Q: What does PBEsol give for Sr$_2$GeMnO$_6$ [No. 164] (at a pressure of 3 GPa) (remark: not the ground state)?
A: The m$_e$* is 1.76 mₑ.

Task: estimate the PBEsol result for ZnMg$_4$O$_5$ [No. 139].
Answer: m$_e$* 0.33 mₑ

Task: estimate the rev-vdW-DF2 result for Li2S [P42/mnm].
Answer: m$_e$* 0.48 mₑ

Task: estimate the PBE+D3(BJ) result for Al$_3$InO$_6$ [No. 146].
Answer: m$_e$* 0.36 mₑ

Task: estimate the PBE result for Ta$_2$O$_5$ (tantalum pentoxide) [No. 55] (+2.4% (010) biaxial strain) (remark: doubtful).
Answer: m$_e$* 0.99 mₑ

Q: What does LDA+U give for BaSrTi2O6 [Pm] (+1.5% uniaxial strain along [100])?
A: The m$_e$* is 0.76 mₑ.

Q: What does SCAN give for Mg$_2$PCl [No. 160]?
A: The m$_e$* is 0.25 mₑ.

Task: estimate the RPBE result for SnZrSe$_4$ [No. 82].
Answer: m$_e$* 0.69 mₑ